Simulation summary

| compound | symmetry | case | theory | mean outward shift of the defect site's first shell of neighbours [Å] | largest shift of a host atom [Å] |
|---|---|---|---|---|---|
| triclinic Ga5Al2As4Sb3 | P1, triclinic | neutral antisite antimony on the aluminum sublattice (Sb(Al)) (next to 3 As and 1 Sb), 42-atom supercell | r²SCAN | 0.252 | 0.304 |
| hexagonal Zr5RuSb3 (zirconium ruthenium antimonide) | P63/mcm, hexagonal | neutral ruthenium vacancy defect (Vac(Ru)), 36-atom supercell | r²SCAN | 0.058 | 0.169 |
| monoclinic MgCd4Se2Te3 | Cm, monoclinic | neutral cadmium vacancy defect (Vac(Cd)) (next to 3 Se and 1 Te), 30-atom supercell | r²SCAN | -0.044 | 0.165 |
| rhombohedral YSc6InN8 (yttrium scandium indium nitride) | R3m, rhombohedral | neutral nitrogen vacancy defect (Vac(N)) (site 8 of 8), 48-atom supercell | r²SCAN | 0.110 | 0.114 |
| orthorhombic Mg4LaZn intermetallic | Pmma, orthorhombic | neutral zinc vacancy defect (Vac(Zn)), 24-atom supercell | r²SCAN | -0.043 | 0.415 |
| Cu5ZnO8 | F-43m | neutral Cu vacancy (4-fold site), 28-atom cell | r²SCAN | 0.102 | 0.102 |
| monoclinic In2GaAlSb4 (indium gallium aluminum antimonide) | Pm, monoclinic | neutral aluminum vacancy defect (Vac(Al)) (site 1 of 2), 32-atom supercell | r²SCAN | -0.186 | 0.528 |
| rhombohedral Hg2SeTe | R3m, rhombohedral | neutral antisite selenium on the mercury sublattice (Se(Hg)) (next to 4 Te), 32-atom supercell | r²SCAN | -0.007 | 1.437 |
| rhombohedral Fe6IrGa intermetallic | R-3m, rhombohedral | neutral iridium vacancy defect (Vac(Ir)), 32-atom supercell | r²SCAN | -0.127 | 0.130 |
| orthorhombic TiMo5PtAl intermetallic | Pmm2, orthorhombic | neutral antisite aluminum on the titanium sublattice (Al(Ti)), 32-atom supercell | r²SCAN | 0.008 | 0.061 |
| rhombohedral K2PbCr2O8 (potassium lead chromium oxide) | R-3m, rhombohedral | neutral oxygen vacancy defect (Vac(O)) (site 2 of 2), 26-atom supercell | r²SCAN | 0.969 | 0.972 |
| Mg2Cd3S3Te2 | Cm | neutral Te vacancy (next to 1 Cd and 3 Mg), 30-atom cell | r²SCAN | -0.452 | 0.772 |